Cs₂TeO₂F₄ (C2/m, no. 12) was studied in GGA-PBEsol, where its bulk modulus equals 20 GPa. Si on the As site (9-fold site) in Rh₆SrAs₄ (P6̄m2, no. 187) (sublattice concentration 1/12) was studied in r²SCAN, where its density of states within about 0.4 eV of the Fermi level equals 0.447 states/eV per atom. Within r²SCAN, a (100)-oriented surface of Cr₃Zn₂O₈ (C2/m, no. 12) (film thickness 14.2 Å) is found to have a net magnetic moment of 0.5 μB/atom. Within HSE, a (100)-oriented surface of Zn₂AgBO₄ (I4̄2m, no. 121) (film thickness 7.1 Å) is found to have a theoretical smallest direct gap of 2.164 eV. Sb on the Hg site (site 2 of 3) in Zn₃Hg₃SeTe₅ (Pm, no. 6) (sublattice concentration 1/6) was studied in r²SCAN (remark: doubtful), where its substitution energy equals 1.9 eV. Within GGA-PBEsol, neutral Au on the Cu site in Cu₄AuLa (F4̄3m, no. 216) (cell size N_atoms = 24) is found to have a density of states within about 0.4 eV of the Fermi level of 0.442 states/eV per atom. Fe on the Ir site in Cu3Au-type Ir₃Ti (sublattice concentration 1/24) was studied in HSE, where its density of states within about 0.4 eV of the Fermi level equals 0.479 states/eV per atom, its spin polarisation near the Fermi level equals 0.51 %, its net spin moment of the cell equals 3.107 μB and its largest spin moment on one atom equals 3.462 μB. A sheet of Sn2TeS6 (P-31m) (1 layer) was studied in HSE06+BSE, where its binding energy of the lowest direct exciton equals 0.805 eV and its energy of the lowest bright exciton equals 1.718 eV.